Computed values

When hexagonal SrAuAs (space group P6̄m2) ((0001)-plane biaxial strain: +2.4%, cell clamped out of plane) is calculated with GGA-PBEsol, the density of states within about 0.2 eV of the Fermi energy is 0.062 states/eV per atom, the energy difference ΔE with respect to the unstrained lattice is 17.08 meV atom⁻¹ and the average in-plane normal stress (+ tensile, − compressive) is 4.528 GPa. We ran r²SCAN on tetragonal Mn₄CoPtNi₄ (space group P4/m) (biaxially strained by +1% in the (001) plane) (remark: not the ground state; doubtful: the run may have ended in a false, metastable or unconverged electronic or spin state) and found that its density of states within about 0.2 eV of the Fermi energy is 0.648 states/eV per atom, its electron spin polarization in an energy window around EF is -38.34 % and its largest local magnetic moment (spin contribution) is 3.635 μ_B. We ran r²SCAN on CoCuSb3 (space group P63mc) and found that its density of states within about 0.2 eV of the Fermi energy is 0.578 states/eV per atom. We ran DFT-LDA on cubic Pd₃Si (space group Pm3̄m) (with the lattice vectors of Ni₃Si) and found that its density of states within about 0.2 eV of the Fermi energy is 0.249 states/eV per atom and its Fermi-surface average of vF is 3.406 10⁵ m/s. We ran MGGAC on monoclinic Pt₈AgAu (space group P2/m) and found that its density of states within about 0.2 eV of the Fermi energy is 1.210 states/eV per atom. We ran r²SCAN on monoclinic Sc₂Fe₂CoAl (space group C2/m) (biaxially strained by -2% in the (100) plane) and found that its density of states within about 0.2 eV of the Fermi energy is 0.589 states/eV per atom, its electron spin polarization in an energy window around EF is -4.35 % and its largest local magnetic moment (spin contribution) is 2.164 μ_B. When cubic Sc₆In₂N (space group Fm3̄m) ((111)-plane biaxial strain: +3%, cell clamped out of plane) is calculated with DFT-LDA, the density of states within about 0.2 eV of the Fermi energy is 0.982 states/eV per atom. When cubic ordered Hf₀.₅Zr₀.₅W₂ (space group F4̄3m) is calculated with HSE12s+SOC, the density of states within about 0.2 eV of the Fermi energy is 0.346 states/eV per atom.